Simulation summary

CuMn₂O₆ (space group #162) by r2SCAN+U+rVV10 -> electron density-of-states effective mass 4.5 m_0, electron effective density of states (Nc) at 300 K 2.4e+20 per cm³, energy offset of the next same-spin conduction band 0.22 eV, m_h* 3.2 m_0, effective hole mass for density of states calculations 3.2 m_0, N_v at 300 K 1.5e+20 per cm³
C₁₀H₁₀AuClN₂S₂ (space group #15) by r2SCAN+rVV10 -> electron density-of-states effective mass 3.4 m_0, electron effective density of states (Nc) at 300 K 1.6e+20 per cm³, CB1–CB2 separation 0.00 eV, m_h* 2.5 m_0, effective hole mass for density of states calculations 9.4 m_0, N_v at 300 K 7.3e+20 per cm³
KPuO2(AsO4) (space group P-1) by DFT-r2SCAN -> electron density-of-states effective mass 8.6 m_0, electron effective density of states (Nc) at 300 K 6.3e+20 per cm³, energy offset of the next same-spin conduction band 0.00 eV, absolute energy difference between the majority- and minority-spin conduction band edges 0.35 eV, m_h* 12 m_0, effective hole mass for density of states calculations 9.3 m_0
Li₂YBiTe₄ (space group #10) by r2SCAN+rVV10 -> electron density-of-states effective mass 0.83 m_0, electron effective density of states (Nc) at 300 K 1.9e+19 per cm³, CB1–CB2 separation 0.38 eV, m_h* 0.32 m_0, effective hole mass for density of states calculations 0.40 m_0, N_v at 300 K 6.4e+18 per cm³
PbBi₂NiO₆ (space group #146) by r2SCAN+U -> electron density-of-states effective mass 4.4 m_0, electron effective density of states (Nc) at 300 K 2.3e+20 per cm³, energy offset of the next same-spin conduction band 0.17 eV, m_h* 5.7 m_0, effective hole mass for density of states calculations 9.7 m_0, N_v at 300 K 7.6e+20 per cm³
Sr₂CaMoO₆ (space group #59) by DFT-r2SCAN -> electron density-of-states effective mass 2.4 m_0, electron effective density of states (Nc) at 300 K 9.6e+19 per cm³, CB1–CB2 separation 0.00 eV, m_h* 1.8 m_0, effective hole mass for density of states calculations 3.0 m_0, N_v at 300 K 1.3e+20 per cm³
CH₆LiN₅O₅ (space group #14) by r2SCAN+rVV10 -> electron density-of-states effective mass 30 m_0, electron effective density of states (Nc) at 300 K 4.1e+21 per cm³, CB1–CB2 separation 0.00 eV, m_h* 21 m_0, effective hole mass for density of states calculations 20 m_0, N_v at 300 K 2.2e+21 per cm³
Fr₂AgMoCl₆ (space group #225) by r2SCAN+U+rVV10 -> electron density-of-states effective mass 0.53 m_0, electron effective density of states (Nc) at 300 K 9.6e+18 per cm³, energy offset of the next same-spin conduction band 0.32 eV, m_h* 4.1 m_0, effective hole mass for density of states calculations 5.8 m_0, N_v at 300 K 3.5e+20 per cm³
CaBi₆O₄(PO₄)₄ (space group #2) by DFT-r2SCAN -> electron density-of-states effective mass 3.9 m_0, electron effective density of states (Nc) at 300 K 2e+20 per cm³, CB1–CB2 separation 0.30 eV, m_h* 4.6 m_0, effective hole mass for density of states calculations 8.2 m_0, N_v at 300 K 5.9e+20 per cm³
MgZn₂MnS₄ (space group #121) by DFT-r2SCAN -> electron density-of-states effective mass 0.35 m_0, electron effective density of states (Nc) at 300 K 5.2e+18 per cm³, energy offset of the next same-spin conduction band 0.30 eV, m_h* 1.6 m_0, effective hole mass for density of states calculations 2.6 m_0, N_v at 300 K 1e+20 per cm³
Rb₂Ag₂MgBr₆ (space group #12) by r2SCAN+rVV10 -> electron density-of-states effective mass 0.36 m_0, electron effective density of states (Nc) at 300 K 5.4e+18 per cm³, CB1–CB2 separation 1.54 eV, m_h* 1.4 m_0, effective hole mass for density of states calculations 2.3 m_0, N_v at 300 K 8.9e+19 per cm³
SrCu₂Te₂ (space group #164) by r2SCAN+rVV10 -> electron density-of-states effective mass 2.1 m_0, electron effective density of states (Nc) at 300 K 7.5e+19 per cm³, CB1–CB2 separation 0.26 eV, m_h* 0.39 m_0, effective hole mass for density of states calculations 0.74 m_0, N_v at 300 K 1.6e+19 per cm³
Li2LaPuSe4 (space group P2/m) by r2SCAN+rVV10 -> electron density-of-states effective mass 16 m_0, electron effective density of states (Nc) at 300 K 1.6e+21 per cm³, energy offset of the next same-spin conduction band 0.00 eV, m_h* 14 m_0, effective hole mass for density of states calculations 10 m_0, N_v at 300 K 7.9e+20 per cm³
C₁₆H₁₄BrCuN₂O (space group #2) by r2SCAN+rVV10 -> electron density-of-states effective mass 4.9 m_0, electron effective density of states (Nc) at 300 K 2.7e+20 per cm³, CB1–CB2 separation 0.07 eV, effective hole mass for density of states calculations 18 m_0, N_v at 300 K 1.9e+21 per cm³, energy separation between the two highest valence bands 0.48 eV
YMnAlO₅ (space group #55) by r2SCAN+U -> electron density-of-states effective mass 3.9 m_0, electron effective density of states (Nc) at 300 K 1.9e+20 per cm³, energy offset of the next same-spin conduction band 0.00 eV, m_h* 4.2 m_0, effective hole mass for density of states calculations 4.5 m_0, N_v at 300 K 2.4e+20 per cm³
Sr₃EuIrO₆ (space group #167) by DFT-r2SCAN -> electron density-of-states effective mass 20 m_0, electron effective density of states (Nc) at 300 K 2.2e+21 per cm³, energy offset of the next same-spin conduction band 2.39 eV, m_h* 3.7 m_0, effective hole mass for density of states calculations 7.7 m_0, N_v at 300 K 5.3e+20 per cm³
FrKSnO₃ (space group #15) by DFT-r2SCAN -> electron density-of-states effective mass 0.38 m_0, electron effective density of states (Nc) at 300 K 5.8e+18 per cm³, CB1–CB2 separation 2.67 eV, m_h* 2.1 m_0, effective hole mass for density of states calculations 7.1 m_0, N_v at 300 K 4.7e+20 per cm³
Tl3WO3F3 (space group R3) by DFT-r2SCAN -> electron density-of-states effective mass 2.6 m_0, electron effective density of states (Nc) at 300 K 1e+20 per cm³, CB1–CB2 separation 0.32 eV, m_h* 3.0 m_0, effective hole mass for density of states calculations 3.0 m_0, N_v at 300 K 1.3e+20 per cm³
C₁₂H₈Cl₅NO (space group #2) by r2SCAN+rVV10 -> electron density-of-states effective mass 7.7 m_0, electron effective density of states (Nc) at 300 K 5.4e+20 per cm³, CB1–CB2 separation 0.01 eV, m_h* 6.4 m_0, effective hole mass for density of states calculations 5.7 m_0, N_v at 300 K 3.4e+20 per cm³
pyrochlore Y₂Mn₂O₇ by r2SCAN+U -> electron density-of-states effective mass 1.0 m_0, electron effective density of states (Nc) at 300 K 2.6e+19 per cm³, energy offset of the next same-spin conduction band 0.00 eV, absolute energy difference between the majority- and minority-spin conduction band edges 1.32 eV, m_h* 1.8 m_0, effective hole mass for density of states calculations 5.1 m_0
C₁₁H₁₀ClCuN₃O₂ (space group #2) by r2SCAN+rVV10 -> electron density-of-states effective mass 15 m_0, electron effective density of states (Nc) at 300 K 1.4e+21 per cm³, energy offset of the next same-spin conduction band 0.00 eV, absolute energy difference between the majority- and minority-spin conduction band edges 1.55 eV, m_h* 9.8 m_0, effective hole mass for density of states calculations 4.9 m_0
C₃₈H₃₈O₂ (space group #2) by r2SCAN+rVV10 -> electron density-of-states effective mass 4.1 m_0, electron effective density of states (Nc) at 300 K 2.1e+20 per cm³, CB1–CB2 separation 0.80 eV, m_h* 2.9 m_0, effective hole mass for density of states calculations 3.5 m_0, N_v at 300 K 1.6e+20 per cm³
Li₂Ti₂NiPdGa₂ (space group #115) by DFT-r2SCAN -> electron density-of-states effective mass 1.9 m_0, electron effective density of states (Nc) at 300 K 6.4e+19 per cm³, CB1–CB2 separation 0.31 eV, m_h* 1.3 m_0, effective hole mass for density of states calculations 3.6 m_0, N_v at 300 K 1.7e+20 per cm³
MgV₄O₈ (space group #6) by r2SCAN+U -> electron density-of-states effective mass 3.3 m_0, electron effective density of states (Nc) at 300 K 1.5e+20 per cm³, energy offset of the next same-spin conduction band 0.29 eV, absolute energy difference between the majority- and minority-spin conduction band edges 1.09 eV, m_h* 3.8 m_0, effective hole mass for density of states calculations 4.5 m_0
C₁₄H₁₈BrNOS (space group #4) by r2SCAN+rVV10 -> electron density-of-states effective mass 4.2 m_0, electron effective density of states (Nc) at 300 K 2.2e+20 per cm³, CB1–CB2 separation 0.08 eV, m_h* 8.0 m_0, effective hole mass for density of states calculations 10 m_0, N_v at 300 K 8.2e+20 per cm³
LaY₂In₃Te₆ (space group #12) by r2SCAN+rVV10 -> electron density-of-states effective mass 1.9 m_0, electron effective density of states (Nc) at 300 K 6.3e+19 per cm³, CB1–CB2 separation 0.09 eV, m_h* 0.19 m_0, effective hole mass for density of states calculations 0.18 m_0, N_v at 300 K 1.9e+18 per cm³
AgScV2O7 (space group C2) by DFT-r2SCAN -> electron density-of-states effective mass 5.1 m_0, electron effective density of states (Nc) at 300 K 2.9e+20 per cm³, CB1–CB2 separation 0.05 eV, m_h* 3.1 m_0, effective hole mass for density of states calculations 3.1 m_0, N_v at 300 K 1.3e+20 per cm³
La₅O₄(SeO₃)₂Br₃ (space group #12) by DFT-r2SCAN -> electron density-of-states effective mass 2.2 m_0, electron effective density of states (Nc) at 300 K 8.1e+19 per cm³, CB1–CB2 separation 0.35 eV, m_h* 6.3 m_0, effective hole mass for density of states calculations 7.5 m_0, N_v at 300 K 5.1e+20 per cm³
LaAcAs₂ (space group #166) by r2SCAN+rVV10 -> electron density-of-states effective mass 0.51 m_0, electron effective density of states (Nc) at 300 K 9.2e+18 per cm³, CB1–CB2 separation 2.42 eV, m_h* 0.36 m_0, effective hole mass for density of states calculations 0.89 m_0, N_v at 300 K 2.1e+19 per cm³
YBiO4 (space group C2/c) by DFT-r2SCAN -> electron density-of-states effective mass 0.38 m_0, electron effective density of states (Nc) at 300 K 5.8e+18 per cm³, CB1–CB2 separation 1.31 eV, m_h* 3.6 m_0, effective hole mass for density of states calculations 3.6 m_0, N_v at 300 K 1.7e+20 per cm³
Sr₃MoN₄ (space group #61) by DFT-r2SCAN -> electron density-of-states effective mass 2.0 m_0, electron effective density of states (Nc) at 300 K 7.2e+19 per cm³, CB1–CB2 separation 0.00 eV, m_h* 7.1 m_0, effective hole mass for density of states calculations 8.6 m_0, N_v at 300 K 6.4e+20 per cm³
AcFePoO6 (space group P-31c) by r2SCAN+U -> electron density-of-states effective mass 0.80 m_0, electron effective density of states (Nc) at 300 K 1.8e+19 per cm³, energy offset of the next same-spin conduction band 0.15 eV, m_h* 6.4 m_0, effective hole mass for density of states calculations 9.0 m_0, N_v at 300 K 6.8e+20 per cm³